DFT results

## ordered Nb0.5Ta0.5MoS4 (space group P-6m2)
PBE+D3(BJ) results
heat of formation: -1.09 eV per atom

## ordered Zr0.4Ti0.6N (space group C2/m)
rVV10 results
remark: doubtful: it includes the strain energy of another functional's geometry
heat of formation: -1.75 eV per atom

## NaCl-type SnSb
MACE-MPA-0 (machine-learned potential) results
heat of formation: 0.00 eV per atom

## Ca4CI4 (space group I4/mmm)
PET-MAD-S 1.6+D3(BJ) (machine-learned potential) results
heat of formation: -1.30 eV per atom

## CSi9 (space group I-4m2)
LAK results
remark: doubtful: it includes the strain energy of another functional's geometry
heat of formation: 0.19 eV per atom

## LaBiAl2O6 (space group R32)
optB88-vdW results
heat of formation: -3.04 eV per atom

## ordered GeS0.25Se0.75 (space group Pmmm)
r2SCAN meta-GGA results
heat of formation: -0.13 eV per atom

## ZnHg5S6 (space group Pm)
r2SCAN meta-GGA results
remark: doubtful: it includes the strain energy of another functional's geometry
heat of formation: -0.34 eV per atom

## GeInGaS4 (space group I-4m2)
PET-MAD-S 1.6 (machine-learned potential) results
heat of formation: -0.45 eV per atom

## GaIn2PAs2 (space group I-4m2)
DFT (PBE) results
heat of formation: -0.26 eV per atom

## BaSrSn2S6 (space group Imm2)
LAK results
remark: doubtful: it includes the strain energy of another functional's geometry
heat of formation: -1.20 eV per atom

## Na2CuClBr2 (space group P3m1)
DFT (PBE) results
heat of formation: -1.16 eV per atom